DFT results

r²SCAN+rVV10 gives LiMg6InTe8 (space group Imm2) a shear modulus of 13 GPa and a Young's modulus of 34 GPa.